Simulation summary

HSE06 gives phenacite-type zinc germanate a calculated band gap of 4.0 eV. When it is measured, the band gap is 4.9 eV (300 K).

r²SCAN predicts that Hf2Zr2N3 (space group R3m) (-1.6% uniaxial strain along [0001]) has an average Poisson strain of 0.424 %.

HSE06 gives FeCoPd4Pt10 (space group C2/m) an electronic DOS in a window of about ±0.4 eV centered on the Fermi energy of 0.557 states/eV per atom, a spin polarisation of the electronic states near the Fermi level of -12.86 % and a maximum atom-resolved spin moment of 3.744 Bohr magnetons.

LDA gives HfRuI₆ (space group P3̄1m) an electron effective mass m* of 0.81 mₑ.

PBEsol+DMFT predicts that BaSrLiRuO₆ (space group F4̄3m) has a largest persistent d-electron local moment in the paramagnet of 0.449 Bohr magnetons, a largest instantaneous d-shell magnetic moment of 1.743 Bohr magnetons and a QP mass enhancement of 1.228.

rVV10 gives Pu₄BiPb₃ (space group Pm3̄m) (remark: not the ground state) an electronic DOS in a window of about ±0.2 eV centered on the Fermi energy of 3.905 states/eV per atom, a spin polarisation of the electronic states near the Fermi level of 67.47 %, an elastic stiffness coefficient c11 of 117.4 GPa, an elastic stiffness coefficient c12 of 5.89 GPa, an elastic stiffness coefficient c44 of -5.07 GPa and a maximum atom-resolved spin moment of 5.110 Bohr magnetons.

TASK gives manganese aluminum boride MAB phase a magnetization M of 1.0 μB per atom.

r²SCAN gives ordered Si₁.₅Sn₀.₅C (space group P3m1) (at 8 GPa) a length of lattice vector a of 3.403 Å, a lattice parameter c of 17.27 Å, a crystal density of 4.353 g/cm³, a mean nearest-neighbour (NN) spacing of 1.988 Å, a minimum first-shell coordination distance d_min of C of 1.844 Å and a longest C bond length in the first coordination shell of 2.177 Å.

HSE06 predicts that UNi₂P₂ (space group I4/mmm) (uniaxial ε_[110] = +2.25%, ε⊥ = 0) has a calculated band gap of 0.0 eV.

r²SCAN gives MnPtPd₂ (space group P4/mmm) (at the lattice parameters of MnPtNi₂) an electronic DOS in a window of about ±0.2 eV centered on the Fermi energy of 0.620 states/eV per atom, a mean Fermi velocity ⟨vF⟩ of 4.882 10⁵ m/s, a spin polarisation of the electronic states near the Fermi level of -1.35 % and a maximum atom-resolved spin moment of 3.841 Bohr magnetons.

PET-MAD-S 1.6 (machine-learned potential) predicts that titanium aluminum carbide 312 (space group P6₃/mmc) (under biaxial strain of -2% in the (112̄0) plane) has an average volume per atom of 12 Å³/atom.

MS-PBEl predicts that Cu₃Ni (space group P6₃/mmc) has an electronic DOS in a window of about ±0.2 eV centered on the Fermi energy of 0.494 states/eV per atom.

PBEsol gives NbRuGe (space group P6̄m2) an electronic DOS in a window of about ±0.2 eV centered on the Fermi energy of 0.500 states/eV per atom, a mean Fermi velocity ⟨vF⟩ of 5.659 10⁵ m/s, a GH of 93.60 GPa, a Hill Young's modulus EH of 246.9 GPa, an elastic stiffness coefficient c11 of 410.2 GPa and an elastic stiffness coefficient c12 of 227.0 GPa.

LDA gives VNi₇ (space group Fm3̄m) (remark: doubtful) an average volume per atom of 10 Å³/atom.

PBEsol gives Sr₂CuCrO₃S (space group Pmmn) (↑↑↓↓ spin order) a maximum atom-resolved spin moment of 2.598 Bohr magnetons and a ΔE relative to the FM-initialised state of -7.444 meV per Cr atom.

SevenNet-0 (machine-learned potential) gives BaCu₂SiSe₄ (space group I222) (+0.8% [100] uniaxial strain) a ΔE vs. the undeformed cell of 0.261 meV atom⁻¹ and a uniaxial stress (tension positive) of 0.415 GPa.